First-principles data

Within ensemble Monte Carlo (on r²SCAN's valleys corrected by HSE06), ordered In₀.₅Al₀.₅P in P-42c, No. 112 (bands: hse06, direction: fastest, kelvin: 300, field: 100, length: 50) is found to have a μ_e along the field (Monte Carlo) of 500 cm²/Vs. BeSiS₃ in I-42d, No. 122 (bands: hse06, direction: fastest, kelvin: 300, field: 20, length: 50) was studied in ensemble Monte Carlo (on r²SCAN's valleys corrected by HSE06), where its μ_e along the field (Monte Carlo) equals 340 cm²/Vs. Within ensemble Monte Carlo (on r²SCAN's valleys corrected by HSE06), Li2Ge2S5 in Pmm2 (bands: hse06, direction: fastest, kelvin: 300, field: 100, length: 50) is found to have a μ_e along the field (Monte Carlo) of 190 cm²/Vs. Li₅MgZnAs₃ in P3m1, No. 156 (bands: r2scan, direction: fastest, kelvin: 300, field: 100, length: 50) was studied in Monte Carlo on r²SCAN's valleys, where its μ_e along the field (Monte Carlo) equals 180 cm²/Vs. LiInGaAsTe₂ in Imm2, No. 44 (bands: hse06, direction: fastest, kelvin: 300, field: 100, length: 50) was studied in ensemble Monte Carlo (on r²SCAN's valleys corrected by HSE06), where its μ_e along the field (Monte Carlo) equals 1300 cm²/Vs. Within ensemble Monte Carlo (on r²SCAN's valleys corrected by HSE06), LiBeP in R3m (bands: hse06, direction: fastest, kelvin: 300, field: 100, length: 50) is found to have a μ_e along the field (Monte Carlo) of 330 cm²/Vs. Within ensemble Monte Carlo (on r²SCAN's valleys corrected by HSE06), GeS2 in P42/nmc (bands: hse06, direction: fastest, kelvin: 300, field: 100, length: 50) is found to have a μ_e along the field (Monte Carlo) of 340 cm²/Vs.